DFT results

According to r2SCAN+rVV10, orthorhombic KTbZnTe3 (Cmcm, orthorhombic) has a shear modulus of 11 GPa and an E of 28 GPa.
According to r²SCAN, tetragonal HgCd2 (I4/mmm, tetragonal) has a shear modulus of 12 GPa and an E of 33 GPa.
According to r²SCAN, MgAg5Au4 (P-1) has a shear modulus of 29 GPa and an E of 80 GPa.
According to r²SCAN, monoclinic CaTm2Te4 (P2/m, monoclinic) has a shear modulus of 24 GPa and an E of 60 GPa.
At the r²SCAN level, tetragonal PtSe (P42/mmc, tetragonal) shows a shear modulus of 25 GPa and an E of 71 GPa.
According to r²SCAN, tetragonal Ce7ZrO16 (P4/mmm, tetragonal) has a shear modulus of 81 GPa and an E of 213 GPa.
At the r2SCAN+rVV10 level, monoclinic zirconium tungstate (ZrW2O8) (C2/c, monoclinic) shows a shear modulus of 50 GPa and an E of 130 GPa.
At the r2SCAN+U level, monoclinic Li4Ni3Fe(PO4)4 (Pm, monoclinic) shows a shear modulus of 63 GPa and an E of 158 GPa.
According to GGA-PBEsol, monoclinic GeMoO4 (C2/m, monoclinic) has a shear modulus of 123 GPa and an E of 317 GPa.
At the r2SCAN+rVV10 level, rhombohedral Pd3Te8 (R-3, rhombohedral) shows a shear modulus of 32 GPa and an E of 83 GPa.
According to r²SCAN, monoclinic VAu5 (C2/m, monoclinic) has a shear modulus of 33 GPa and an E of 92 GPa.
According to r²SCAN, orthorhombic NaGd2Te3 (Immm, orthorhombic) has a shear modulus of 26 GPa and an E of 66 GPa.
At the GGA-PBEsol level, tetragonal PrPd2O4 (I41/a, tetragonal) shows a shear modulus of 46 GPa and an E of 127 GPa.
According to r2SCAN+U, Ba3SrMo4O16 (P1) has a shear modulus of 28 GPa and an E of 73 GPa.
According to r²SCAN, orthorhombic Nd11Au4In9 (Cmmm, orthorhombic) has a shear modulus of 29 GPa and an E of 75 GPa.
At the r²SCAN level, orthorhombic Ta3WB4 (Amm2, orthorhombic) shows a shear modulus of 225 GPa and an E of 544 GPa.